As1 In1 in No. 216, intrinsic stacking fault (ISF) on (111), with 2×10²⁰ free holes per cm³ by LDA on r2SCAN geometries (remark: not checked against measurements) => planar fault energy 34.9 mJ/m²
amorphous InGaZnO4, O atom (bonded to 1 In, 1 Ga and 2 Zn; 3.66 Å from the defect) at interstitial H (charge -1; as a hydroxyl; nearest metals Ga at 2.7 Å, In at 2.8 Å, In at 2.8 Å, Zn at 2.9 Å and In at 2.9 Å) by DFT (r2SCAN) (remark: such values missed their lab check; a learned potential made the glass; it may ionize in a larger cell; metals trap two of the electrons, and in HSE06 such forms are almost never as stable as charge +1) => ¹⁷O quadrupole coupling constant (C_Q) -1.63 MHz, quadrupole asymmetry parameter η 0.85
polar orthorhombic HfO2 in No. 29, O_i, charge +1, spin 1/2, about C1 symmetry, nucleus: Hf with 7 O at 2.03 to 2.25 Å, 4.56 Å from the atom with the most spin by hybrid DFT (HSE06) (remark: this charge is never the stable one; the electron may be partly the host's own; the isotropic part lacks core polarization) => ¹⁷⁷Hf isotropic hyperfine parameter a_iso 5.01 MHz, axial part (A∥ − A_iso)/2 of the ¹⁷⁷Hf hyperfine tensor 0.85 MHz
gas-phase reaction Hf(CH3O)(MeCp)2(CH3) + SiH3NHSiH3 → Hf(N(SiH3)2)(MeCp)2(CH3) + CH3OH, second reactant: a molecular model of an imide bridge; surface modeled: silicon nitride by ωB97X-D3(BJ) => length of the new hafnium–nitrogen bond in the first reaction product 2.10 Å, Mayer bond order of the new Hf-N bond in the first product 0.83, Hf Hirshfeld charge (first product) 0.57 e, H-O bond length in the second product (bond formed by the reaction) 0.96 Å, Mayer bond order of the new H-O bond in the second product 0.98
free-standing (011) slab of polar orthorhombic (Pca21) Hf0.5Zr0.5O2 with 8 cation layers, polar axis c, Hf and Zr in alternate planes, with 1 NH3 taken up on each face per 37 Å² cell by r2SCAN+rVV10 (remark: not checked against measurements; it may have no barrier to the lower form; only metastable) => cation Bader charge averaged over cation layer 1 (layer 1 at the positive polar face) 2.60 e, cation Bader charge averaged over cation layer 2 (layer 1 at the positive polar face) 2.67 e, cation Bader charge averaged over cation layer 3 (layer 1 at the positive polar face) 2.66 e, cation Bader charge averaged over cation layer 4 (layer 1 at the positive polar face) 2.67 e, cation Bader charge averaged over cation layer 5 (layer 1 at the positive polar face) 2.67 e, cation Bader charge averaged over cation layer 6 (layer 1 at the positive polar face) 2.67 e
unimolecular gas-phase decomposition of WCl5(C2H4) to WCl5 + C2H4 by B2GP-PLYP-D3(BJ)//ωB97X-D3(BJ) (remark: not checked against measurements) => bond dissociation energy at 0 K 0.40 eV
amorphous Ga-Zn oxide (Ga:Zn = 5:1), O atom (bonded to 3 Ga and 1 Zn; to 2 Ga and 1 Zn without the defect; 3.55 Å from the defect) at interstitial H (charge -1; as a hydroxyl; nearest metals Ga at 2.3 Å, Ga at 2.4 Å, Ga at 2.4 Å, Ga at 2.9 Å and Ga at 3.0 Å) by HSE06 on r2SCAN geometries (remark: such values missed their lab check; a learned potential made the glass; metals trap two of the electrons, and in HSE06 such forms are almost never as stable as charge +1) => ¹⁷O quadrupole coupling constant (C_Q) 2.35 MHz
amorphous SiO2 with 4.1×10¹⁴ OH/cm², inhibitor layer of pivalic acid (bound by tBuCOOH + OH* → C5H9O2* + H2O), 1.45 nm² cell by rev-vdW-DF2//r2SCAN+rVV10 (remark: r2SCAN+rVV10 missed its lab check on layers' densities and losses; one patch of a glass that a learned potential made; the slab has a lower form) => number of molecules per unit area at saturation (until sites run out or further molecules gain over 0.7 eV less than the first) 2.8 molecules per nm²
PtS2 bilayer with antiparallel layers shifting laterally from AbC AcB to AbC BaC stacking order, under a vertical pressure of 2 GPa, sites lettered from the bottom, anions in capitals by optB86b-vdW (remark: the same calculation in r2SCAN+rVV10 missed its lab check; sensitive to the choice of valence shells) => width of a shear domain wall in the Frenkel–Kontorova model 2.30 nm
a 2-atom In cluster on monolayer WSe2, lowest flat-lying form by r2SCAN+rVV10 => shortest In-In internuclear distance in the cluster 3.12 Å, d_min(Se_surf) 2.89 Å, Bader charge transfer from the cluster to the support (positive when the cluster loses electrons) 0.40 e, net spin magnetization of the cluster by Hirshfeld partitioning 0.0 μ_B, cluster adhesion energy referenced to the unrelaxed gas-phase cluster in its supported shape (positive means bound) 1.02 eV
first transition state in the aqueous cleavage of the Si-C bond of SiF-CH2 at a corner of the cage Si4(CH2)6, whose other corners bear H (a cluster model of SiC) by HF2⁻, 3 further explicit waters, etchant at 1 mol/L, associative path; at this point: Si-F forms by B3LYP-D4/C-PCM => Si-C bond distance (bond to the leaving group) 1.932 Å, imaginary frequency magnitude 131 cm⁻¹, d(Si–F) of the forming bond 2.145 Å, angle θ between the incipient bond and the bond to the leaving group (LG) 172 °
pair of neutral Ne and Ba atoms in vacuum, lowest electronic state found, classical scattering by the repulsive part of the potential, by centre-of-mass energy by scalar-relativistic LDA (remark: not checked against measurements; the basis may hold a barely bound electron too tightly) => momentum-transfer cross section at 3000 eV 0.496 Å²
CCHCHCCHCC* dissociation into CCHCHC* and CHCC* on Mo(110) by harmonic transition-state theory on rev-vdW-DF2 (remark: this method missed its lab check on barriers) => log10 of the forward rate coefficient in s⁻¹ at 200 °C 2.8, log10 of the forward rate coefficient in s⁻¹ at 300 °C 4.7, log10 of the forward rate coefficient in s⁻¹ at 400 °C 6.0, common logarithm of the rate constant of the back reaction in s⁻¹ per site, at 300 °C and unit coverages 2.3
Ge7 Ir3 in No. 229, r2SCAN structure by LAK + Boltzmann transport with a constant mean free path (remark: the same calculation in r2SCAN missed its lab check; its Fermi surface is small, so slight doping could change this greatly) => 295 K Hall concentration (unsigned, from the mean Hall coefficient) 0.0209 ×10²² cm⁻³, Hall mobility μH at 295 K per nanometer of mean free path 10.9 cm² V⁻¹ s⁻¹
pair of neutral As and Pt atoms in vacuum, lowest electronic state found, the interaction energy over the bare nuclei's repulsion by scalar-relativistic r2SCAN (remark: not checked against measurements) => screening function χ at an internuclear separation of 0.8 Å 0.0115, screening function χ at an internuclear separation of 0.9 Å 0.00794, screening function χ at an internuclear separation of 1 Å 0.00549
CsCl-type NiAl(110) / about 10 Å of melt-quenched Ta2N / CsCl-type NiAl(110) junction, the lowest in energy of 3 small samples, listed from the bottom up, close-packed rows parallel by DFT (r2SCAN) (remark: this method missed its lab check; a learned potential made the glass; the film is partly ordered) => rigid work of separation at the weakest rigid cut 3.29 J/m², relaxed separation work at the cut weakest under rigid separation 2.47 J/m², rigid work of separation (between the lower NiAl and the Ta2N) 3.95 J/m², rigid work of separation (between the Ta2N and the upper NiAl) 3.29 J/m²
3C-SiC in No. 216, Sc_C, charge +1, Sc relaxed off the site, like an interstitial beside a vacancy by DFT (r2SCAN) => off-centre shift of scandium relative to the lattice site 1.35 Å
adsorbed CHCC on Al-terminated Al3Ta(110) by r2SCAN+rVV10//rev-vdW-DF2 (remark: the same calculation in rev-vdW-DF2 missed its lab check) => energy of formation from CH4(g) and H2(g) 4.53 eV
Σ41 (540)[001] symmetric tilt grain boundary in diamond-cubic Si by DFT-PBEsol (remark: not checked against measurements; may depend on the cell's size) => work of separation 2.60 J/m²
a-InZnO (In:Zn = 1:3), In atom (bonded to 5 O at 2.09 to 2.32 Å), defect-free, quenched sample 2 by HSE06 on r2SCAN geometries (remark: such values missed their lab check, which had only other elements; a learned potential made the glass) => ¹¹⁵In C_Q -240 MHz
fragmentation of cyclo[CH(SiH)CHCHCHCH] into cyclopentadienyl and SiH (all species adsorbed) on the (021) plane of C49-TiSi2 (Si termination, axes ordered a < c < b) by rev-vdW-DF2 (remark: this method missed its lab check) => forward activation barrier from the adsorbed reactant 0.58 eV
CH2OH* → CH2* + OH* on Al/Ni-terminated NiAl(110) by RPBE//rev-vdW-DF2 (remark: not checked against measurements) => reaction energy with each species adsorbed separately -0.34 eV
gaseous RhBr3⁺, quartet, cation of: rhodium tribromide by r2SCAN-D4//ωB97X-D3(BJ) (remark: a ground state's spin is unsure; the ion may have a lower form) => doublet-state electronic energy with respect to the quartet state 0.30 eV
an O vacancy near the interface of Al2O3 on 4H-SiC(0001), 2.2 Å into the amorphous Al2O3 from interface 2, the C face, (000-1), of 4H-SiC against Al2O3, at a site bonded to 3 Al, Fermi level at the VBM of 4H-SiC, against O2 molecules by hybrid DFT (HSE06) (remark: one site in one model; includes a wider rearrangement of the stack; not checked against measurements) => defect formation energy in charge state +1 4.25 eV